Simulation summary

crystal; system; theory; remark; NQCC C_Q for ¹⁷O [MHz]
amorphous InGaZnO4 cooled from the melt at 3 K/ps; "O atom (bonded to 1 Ga and 2 Zn; 1.73 Å from the defect) at interstitial H (charge +1; as a hydroxyl; nearest metals Ga at 2.3 Å, Zn at 2.4 Å, Zn at 2.5 Å, Ga at 2.6 Å and Zn at 3.2 Å)"; LAK on r²SCAN geometries; "such values missed their lab check; a learned potential made the glass"; 4.00